| crystal | space group | theory | density of states within about 0.2 eV of the Fermi level [states/eV per atom] |
|---|---|---|---|
| Ga5NAs3Sb | R3m, #160 | r2SCAN | 0.072 |